Task: estimate the r²SCAN+rVV10 result for a free-standing (011) slab of polar orthorhombic (Pca21) HfO2 with 8 cation layers (polar along c, added OH⁻/H⁺ ion pairs at 2 per 37 Å² cell, anion on the positive face and cation on the negative) (remark: not checked against measurements; it may have no barrier to the lower form; only metastable).
Answer: vertical distance from cation layer 1 to cation layer 2, counted from the surface with positive bound charge 1.504 Å, vertical distance from cation layer 2 to cation layer 3, counted from the surface with positive bound charge 1.841 Å, vertical distance from cation layer 3 to cation layer 4, counted from the surface with positive bound charge 1.694 Å, vertical distance from cation layer 4 to cation layer 5, counted from the surface with positive bound charge 1.700 Å, vertical distance from cation layer 5 to cation layer 6, counted from the surface with positive bound charge 1.719 Å and vertical distance from cation layer 6 to cation layer 7, counted from the surface with positive bound charge 1.795 Å